Computed values

Task: estimate the r2SCAN+rVV10 result for polar Pca2₁ ZrO2 containing Ca on 3.12% of cation sites together with compensating O-site vacancies on 1.56% of O sites (coherently strained (111) film, -3% biaxial, disorder represented by one Zr31CaO63 quasirandom cell, single ferroelectric domain, 1-axis long, 3-axis parallel to the fluorite-referenced polarization) (remark: not checked against measurements).
Answer: d33,eff of a clamped film along the film normal -6.57 pm/V

Q: What does GGA-PBEsol give for wurtzite-type GaN with scandium substituted on 8.33% of the cation sites ((0001) film, +2% biaxial strain, one Ga44Sc4N48 SQS, single-domain) (remark: the same calculation in r2SCAN+rVV10 missed its lab check)?
A: The d33,eff of a clamped film along the film normal is 4.40 pm/V.

Q: What does DFT-LDA give for wurtzite-type AlN with scandium substituted on 27.1% of the cation sites ((0001) film, +1% biaxial strain, one Al35Sc13N48 SQS, single-domain) (remark: not checked against measurements)?
A: The d33,eff of a clamped film along the film normal is 14.90 pm/V.

Task: estimate the DFT-LDA result for polar orthorhombic (Pca21) ZrO2 with Mg on 3.12% of the cation sites and compensating vacancies on 1.56% of the O sites ((001) film at 0% biaxial strain, one quasi-random Zr31MgO63 cell, single domain, axis 1 the long one and 3 along the polarization as counted from fluorite) (remark: not checked against measurements).
Answer: d33,eff of a clamped film along the film normal -4.29 pm/V

Q: What does r²SCAN give for polar Pca2₁ ZrO2 containing In on 6.25% of cation sites together with compensating O-site vacancies on 1.56% of O sites (coherently strained (001) film, +2% biaxial, disorder represented by one Zr30In2O63 quasirandom cell, single ferroelectric domain, 1-axis long, 3-axis parallel to the fluorite-referenced polarization) (remark: not checked against measurements)?
A: The d33,eff of a clamped film along the film normal is -5.42 pm/V.

Q: What does DFT-LDA give for polar orthorhombic ZrO2 with Ge substituting for 6.25% of the cations (coherently strained (001) film, +2% biaxial, disorder represented by one Zr30Ge2O64 quasirandom cell, single ferroelectric domain, 1-axis long, 3-axis parallel to the fluorite-referenced polarization) (remark: not checked against measurements)?
A: The d33,eff of a clamped film along the film normal is -6.82 pm/V.

Task: estimate the r²SCAN result for AlN (wurtzite), Mg content 8.33% and Zr content 8.33% of cation sites ((0001) film, -3% biaxial strain, one Al40Mg4Zr4N48 SQS, single-domain) (remark: the same calculation in r2SCAN+rVV10 missed its lab check).
Answer: d33,eff of a clamped film along the film normal 3.25 pm/V

Task: estimate the DFT-LDA result for wurtzite AlN with Hf on 6.25% of the cation sites and compensating vacancies on 2.08% of the cation sites ((0001) film at -3% biaxial strain, one quasi-random Al44Hf3N48 cell, single domain) (remark: the same calculation in r2SCAN+rVV10 missed its lab check).
Answer: d33,eff of a clamped film along the film normal 3.04 pm/V

Q: What does DFT-LDA give for wurtzite GaN with Zn on 16.7% of the cation sites and Si on 16.7% of the cation sites ((0001) film at +2% biaxial strain, one quasi-random Ga32Zn8Si8N48 cell, single domain) (remark: the same calculation in r2SCAN+rVV10 missed its lab check)?
A: The d33,eff of a clamped film along the film normal is 2.90 pm/V.

Task: estimate the DFT-LDA result for wurtzite AlN with Ca on 16.7% of the cation sites and Hf on 16.7% of the cation sites ((0001) film at -2% biaxial strain, one quasi-random Al32Ca8Hf8N48 cell, single domain) (remark: the same calculation in r2SCAN+rVV10 missed its lab check).
Answer: d33,eff of a clamped film along the film normal 5.73 pm/V

Task: estimate the DFT-LDA result for wurtzite-type AlN with lutetium substituted on 8.33% of the cation sites ((0001) film, +3% biaxial strain, one Al44Lu4N48 SQS, single-domain) (remark: the same calculation in r2SCAN+rVV10 missed its lab check).
Answer: d33,eff of a clamped film along the film normal 11.17 pm/V

Q: What does DFT-LDA give for polar Pca2₁ ZrO2 containing Ga on 6.25% of cation sites together with compensating O-site vacancies on 1.56% of O sites (coherently strained (111) film, +2% biaxial, disorder represented by one Zr30Ga2O63 quasirandom cell, single ferroelectric domain, 1-axis long, 3-axis parallel to the fluorite-referenced polarization) (remark: not checked against measurements)?
A: The d33,eff of a clamped film along the film normal is 3.86 pm/V.

Task: estimate the r2SCAN+rVV10 result for polar orthorhombic HfO2 with Si substituting for 6.25% of the cations (coherently strained (111) film, +1% biaxial, disorder represented by one Hf30Si2O64 quasirandom cell, single ferroelectric domain, 1-axis long, 3-axis parallel to the fluorite-referenced polarization) (remark: not checked against measurements).
Answer: d33,eff of a clamped film along the film normal -1.49 pm/V

Q: What does DFT-LDA give for polar Pca2₁ Hf0.5Zr0.5O2 containing Gd on 6.25% of cation sites together with compensating O-site vacancies on 1.56% of O sites (coherently strained (111) film, -1% biaxial, disorder represented by one Hf15Zr15Gd2O63 quasirandom cell, single ferroelectric domain, 1-axis long, 3-axis parallel to the fluorite-referenced polarization) (remark: not checked against measurements)?
A: The d33,eff of a clamped film along the film normal is -2.52 pm/V.

Q: What does DFT-LDA give for polar Pca2₁ ZrO2 containing Lu on 6.25% of cation sites together with compensating O-site vacancies on 1.56% of O sites (coherently strained (001) film, 0% biaxial, disorder represented by one Zr30Lu2O63 quasirandom cell, single ferroelectric domain, 1-axis long, 3-axis parallel to the fluorite-referenced polarization) (remark: not checked against measurements)?
A: The d33,eff of a clamped film along the film normal is -4.15 pm/V.

Task: estimate the r²SCAN result for Pca2₁ ZrO2 with an uncompensated oxygen-vacancy concentration of 3.12% of the O sublattice (0% biaxially strained single-domain (111) film, Zr32O62 cell, axes 1 and 3 along the long axis and the fluorite-referenced polarization, respectively) (remark: not checked against measurements).
Answer: d33,eff of a clamped film along the film normal -2.22 pm/V

Q: What does GGA-PBEsol give for polar Pca2₁ Hf0.5Zr0.5O2 containing Gd on 12.5% of cation sites together with compensating O-site vacancies on 3.12% of O sites (coherently strained (001) film, +2% biaxial, disorder represented by one Hf14Zr14Gd4O62 quasirandom cell, single ferroelectric domain, 1-axis long, 3-axis parallel to the fluorite-referenced polarization) (remark: not checked against measurements)?
A: The d33,eff of a clamped film along the film normal is -5.27 pm/V.

Q: What does DFT-LDA give for polar Pca2₁ Hf0.5Zr0.5O2 containing Be on 3.12% of cation sites together with compensating O-site vacancies on 1.56% of O sites (coherently strained (111) film, -2% biaxial, disorder represented by one Zr16Hf15BeO63 quasirandom cell, single ferroelectric domain, 1-axis long, 3-axis parallel to the fluorite-referenced polarization) (remark: not checked against measurements)?
A: The d33,eff of a clamped film along the film normal is -2.74 pm/V.

Q: What does r2SCAN+rVV10 give for polar Pca2₁ HfO2 containing Ca on 6.25% of cation sites together with compensating O-site vacancies on 3.12% of O sites (coherently strained (001) film, +2% biaxial, disorder represented by one Hf30Ca2O62 quasirandom cell, single ferroelectric domain, 1-axis long, 3-axis parallel to the fluorite-referenced polarization) (remark: not checked against measurements)?
A: The d33,eff of a clamped film along the film normal is -5.16 pm/V.

Task: estimate the DFT-LDA result for GaN (wurtzite), Zn content 8.33% and Hf content 8.33% of cation sites ((0001) film, 0% biaxial strain, one Ga40Zn4Hf4N48 SQS, single-domain) (remark: the same calculation in r2SCAN+rVV10 missed its lab check).
Answer: d33,eff of a clamped film along the film normal 3.61 pm/V

Task: estimate the DFT-LDA result for HfO2 in the polar orthorhombic Pca2_1 phase (coherently strained (011) film, +2% biaxial, single ferroelectric domain, 1-axis long, 3-axis parallel to the fluorite-referenced polarization) (remark: not checked against measurements).
Answer: d33,eff of a clamped film along the film normal -2.22 pm/V

Task: estimate the GGA-PBEsol result for polar orthorhombic (Pca21) HfO2 with Sr on 3.12% of the cation sites and compensating vacancies on 1.56% of the O sites ((001) film at -2% biaxial strain, one quasi-random Hf31SrO63 cell, single domain, axis 1 the long one and 3 along the polarization as counted from fluorite) (remark: not checked against measurements).
Answer: d33,eff of a clamped film along the film normal -2.01 pm/V

Task: estimate the GGA-PBEsol result for GaN (wurtzite), Mg content 8.33% and Ti content 8.33% of cation sites ((0001) film, 0% biaxial strain, one Ga40Mg4Ti4N48 SQS, single-domain) (remark: the same calculation in r2SCAN+rVV10 missed its lab check).
Answer: d33,eff of a clamped film along the film normal 3.02 pm/V

Task: estimate the r²SCAN result for wurtzite GaN with Y on 33.3% of the cation sites ((0001) film at -2% biaxial strain, one quasi-random Ga32Y16N48 cell, single domain) (remark: the same calculation in r2SCAN+rVV10 missed its lab check).
Answer: d33,eff of a clamped film along the film normal 5.15 pm/V